Simulation summary

formula  space group  system  functional  result
rubidium lead protactinium selenide (Rb₃Pb₂PaSe₆)  #12  -  r²SCAN+rVV10  formation energy -1.32 eV/atom
Pd-Zn-In compound Pd₈Zn₂In  #12  -  r2SCAN  reflectance (450 nm) 55 %; reflectance (550 nm) 60 %; reflectance (633 nm) 63 %; reflectance (650 nm) 64 %
Y-Zn-Ga compound Y₂ZnGa₃  #44  -  r2SCAN  formation energy -0.70 eV/atom
strontium magnesium fluoride (SrMg₂F₆)  #162  -  r2SCAN  hole mass (in the ab plane) 17 m_e; hole mass (along c) 6.9 m_e
Zr-In compound Zr₂In  #12  -  r2SCAN  interband ε2 (3 eV) 17; interband ε2 (5 eV) 8.7
BaNi3Cu2  P6/mmm  -  r2SCAN  volume 15.3 Å³/atom
Pt-Al compound PtAl₃  #63  -  r2SCAN  mean Bader charge (Pt) -4.45 e; mean Bader charge (Al) 1.48 e
indium niobium vanadium chloride (In₂Nb₆VCl₁₈)  #148  -  r²SCAN+U  band centre from the valence band top (filled shells, V 3d) -1.27 eV; electrons per atom (filled shells, Cl 3p) 5.3; band centre from the valence band top (filled shells, Cl 3p) -4.64 eV
Cs₂LiCrC₆N₆  #225  -  r2SCAN  formation energy -0.25 eV/atom
Sr-Ir-In-Sn compound Sr₂Ir₄InSn₃  #115  -  r2SCAN  electrons per atom (filled shells, Sn 5s) 1.4; band centre from the Fermi level (filled shells, Sn 5s) -8.08 eV; electrons per atom (filled shells, Sn 5p) 2.8; band centre from the Fermi level (filled shells, Sn 5p) -3.52 eV
Mg-In-Ga-Sn compound MgIn₂GaSn₂  #72  -  r2SCAN  interband ε2 (0.5 eV) 110; interband ε2 (0.75 eV) 92; interband ε2 (1 eV) 82; interband ε2 (1.25 eV) 74; interband ε2 (1.5 eV) 53; interband ε2 (2 eV) 31
manganese vanadium germanide (Mn₂VGe)  #123  -  r2SCAN  formation energy -0.24 eV/atom
rubidium sodium yttrium chloride (RbNa₂YCl₆)  #146  -  r²SCAN+rVV10  distance to the next valence band 0.00 eV
Cu₂Mn₃TiP₆O₂₄  #1  -  r²SCAN+U  energy above hull 49 meV/atom; density 3.53 g/cm³
C₂H₇GdO₈S  #2  -  r²SCAN+rVV10  formation energy -1.45 eV/atom
Sr2PtZn3Sn4  P-4m2  -  r2SCAN  volume 24.0 Å³/atom
Y-Zn-Ga compound Y₂Zn₂Ga  #12  -  r2SCAN  elastic constant (C46) 1.5 GPa
sodium chromium vanadium selenide (Na₄Cr₃VSe₈)  #166  -  r2SCAN  effective density of valence states at 300 K 1.4e+20 per cm³; distance to the next valence band of its spin 0.01 eV; distance to the valence top of the other spin 0.18 eV
AuSb₂As  #8  Sb-121 Moessbauer spectrometry  r2SCAN  mean isomer shift against InSb -2.54 mm/s
Sr2AuNpS5  Cmc21  -  r2SCAN  states at the Fermi level per eV per atom of its element (Sr 4d) 0.032; states at the Fermi level per eV per atom of its element (Au 5d) 0.41; states at the Fermi level per eV per atom of its element (Np 6d) 0.040; states at the Fermi level per eV per atom of its element (Np 5f) 0.22; states at the Fermi level per eV per atom of its element (S 3p) 0.25
Tl2ZrSeS2  P21/m  -  r²SCAN+rVV10  electron effective mass 1.10 m_e
Nb-Fe-Au compound NbFe₄Au  #216  -  r2SCAN  plasma frequency 3.50 eV; rms Fermi velocity 2.63 ×10⁵ m/s; resistivity times mean free path 12.4 ×10⁻¹⁶ Ω m²; spin polarisation of current 23 %
Li₂TeCl₆  #162  -  r²SCAN+rVV10  theoretical least direct gap 2.91 eV; theoretical band gap with spin-orbit coupling 2.61 eV
PtCuAu2  P4mm  -  r2SCAN  electrons per atom (filled shells, Pt 5d) 9.2; band centre from the Fermi level (filled shells, Pt 5d) -2.77 eV; electrons per atom (filled shells, Cu 3d) 9.7; band centre from the Fermi level (filled shells, Cu 3d) -2.41 eV; electrons per atom (filled shells, Au 5d) 9.7; band centre from the Fermi level (filled shells, Au 5d) -4.35 eV
La-Sc-Ru compound LaSc₅Ru₆  #71  Ru-99 Moessbauer spectrometry  r2SCAN  mean isomer shift against Ru metal -0.18 mm/s
Nb-Fe-Rh compound NbFeRh₆  #123  -  r2SCAN  magnetisation 0.42 T; spin polarisation at Fermi level 3 %
Rh-Ir-Zn compound Rh₅IrZn₆  #65  -  r2SCAN  states at the Fermi level 0.53 per eV per atom
Li3Au  Fm-3m  -  r2SCAN  bulk modulus 36 GPa
Mg2Co3Sn  R-3m  -  r2SCAN  plasma frequency 4.16 eV; rms Fermi velocity 5.63 ×10⁵ m/s; resistivity times mean free path 19.4 ×10⁻¹⁶ Ω m²; lowest plasma frequency 4.15 eV; highest plasma frequency 4.17 eV; resistivity times mean free path along best axis 18.8 ×10⁻¹⁶ Ω m²
silver manganese oxide (AgMnO₂)  #12  -  r²SCAN+U  elastic constant (C44) 15.8 GPa; elastic constant (C55) 8.2 GPa; elastic constant (C66) 45.7 GPa; elastic constant (C15) 3.0 GPa; elastic constant (C25) 2.8 GPa; elastic constant (C35) 9.3 GPa
barium platinum tin germanide (Ba₂Pt₃Sn₄Ge)  #115  -  r2SCAN  field gradient Vzz (Ba) -4.09 ×10²¹ V/m²; field gradient's asymmetry (Ba) 0.27; quadrupole coupling size (Ba) 23.4 MHz; highest NQR line (Ba) 11.8 MHz; field gradient Vzz (Ge) -14.9 ×10²¹ V/m²; field gradient's asymmetry (Ge) 0.00
C₈H₆FNO  #4  -  r²SCAN+rVV10  electron density of states mass 4.9 m_e; effective density of conduction states at 300 K 2.7e+20 per cm³; distance to the next conduction band 0.03 eV; hole mass 3.0 m_e; hole density of states mass 5.4 m_e; effective density of valence states at 300 K 3.1e+20 per cm³